DFT results

With PBEsol, we obtain for the BaFe$_{2}$PAs(100) surface [No. 107] (3.8-Å-thick slab) (remark: doubtful) an E$_{vac}$ − E$_{VBM}$ of 4.4 eV. Calculations on a two-dimensional structure of antimony tribromide (SbBr$_{3}$) [No. 148] (4-layer-thick film) with PBE+D3(BJ) yield an E$_{vac}$ − E$_{VBM}$ of 6.5 eV. Calculations on a two-dimensional structure of arsenic triiodide (AsI$_{3}$) [No. 162] (4-layer-thick film) with r2SCAN yield an E$_{vac}$ − E$_{VBM}$ of 6.3 eV. Calculations on the (100) facet of germanium diselenide (GeSe$_{2}$) [No. 43] (6.9-Å-thick slab) with HSE06@PBE yield an E$_{vac}$ − E$_{VBM}$ of 5.8 eV.